We ran PBE on the (100) surface of HfO2 in Pca21 (10.5 Å film) and found that its VBM depth below vacuum is 7.02 eV.
When rhombohedral indium sesquioxide(0001) surface (14.5 Å slab) is calculated with PBEsol, the VBM depth below vacuum is 6.43 eV. Experimentally, In2O3 (Ia-3) has an ionisation energy of 8.15 eV.
We ran r2SCAN+D4 on a two-dimensional (2D) nanosheet of brucite MgH$_{2}$O$_{2}$ (2-layer) and found that its VBM depth below vacuum is 4.77 eV.
We ran PBE+D3(BJ) on ordered ZnS$_{0.5}$Se$_{0.5}$(11-20) surface in R3m (3.9 Å slab) and found that its VBM depth below vacuum is 5.89 eV.
We ran revTPSS on ordered CdS$_{0.5}$Se$_{0.5}$(11-20) surface in P3m1 (8.6 Å slab) and found that its VBM depth below vacuum is 6.03 eV.
We ran revPBE on the (100) facet of titania(B) in C2/m (5.8 Å slab) and found that its VBM depth below vacuum is 7.81 eV. In experiments on TiO2 (phase not stated), the ionisation energy is 7.3 eV.
We ran PBEsol on tetragonal strontium tungstate(001) surface (5.9 Å slab) and found that its VBM depth below vacuum is 7.08 eV.
We ran HSE06 on a sheet of Hf2TiS6 in C2/m (2 layers) and found that its VBM depth below vacuum is 6.69 eV.
We ran PBEsol on Ca$_{3}$NAs(001) surface in Pnma (10.0 Å slab) and found that its VBM depth below vacuum is 2.06 eV.
We ran PBE on a film, in (11-20) orientation, of ordered Sc$_{0.5}$In$_{0.5}$N (approximately 7 Å thick) and found that its VBM depth below vacuum is 4.59 eV.
We ran PBE on the (110) surface of zinc-blende InSb in F-43m (14.1 Å film) and found that its VBM depth below vacuum is 4.51 eV. Experiment gives the (110) surface of InSb (F-43m) an ionisation energy of 4.77 eV (single crystal, (110) face, 300 K, p-type, 5e14 cm-3, photoelectric emission).
We ran r2SCAN+D4 on the (110) surface of MgO in F-43m (8.2 Å film) and found that its VBM depth below vacuum is 5.71 eV. When MgO (Fm-3m) is measured, the ionisation energy is 9.1 eV (UPS).